DFT results

At the PBEsol ΔSCF on r2SCAN+rVV10 geometries level, a surface Ta atom (bonded to 10 Ta, and to 2 O of the adsorbate; 0.1 Å above the adsorbate-free surface's top heavy atom; one of 2 alike) beside reacted O3 (split into 3 × O (on Ta)) on bare Ta(110) (coverage 0.81 per nm²) (remark: other products may be lower) shows a Ta 4f7/2 core-level binding energy (CLBE, Fermi-level reference, aligned to one measured peak) of 22.50 eV and a Ta 4f7/2 core-level shift with respect to the substrate line of 0.93 eV.
According to PBEsol ΔSCF on r2SCAN+rVV10 geometries, a surface Ta atom (bonded to H and 3 N, and to C and Si of the adsorbate; 0.1 Å above the adsorbate-free surface's top heavy atom) beside reacted SiMe3(NMe2) (split into C4H12NSi (on Ta), CH2 (on Ta) and H (on Ta)) on bare θ-TaN(0001), ending in Ta (surface concentration Γ = 1.12 nm⁻²) (remark: its lab check passed, but had no case like this; the surface is metastable, as it has a lower form; its calibration, in a metal, may not carry over; other products may be lower) has a Ta 4f7/2 core-level binding energy (CLBE, Fermi-level reference, aligned to one measured peak) of 22.63 eV.